{"compound": "m-ZrO₂ (001) slab in vacuum (P21/c, 6 cation layers)", "system": "adsorbate density 3 H₂O/27 Å² on each face", "method": "r2SCAN+rVV10", "remark": "not checked against measurements; sensitive to the arrangement of H; the k-mesh can miss a band edge", "electron affinity (from the bulk band edge, mean of both faces) [eV]": 1.97}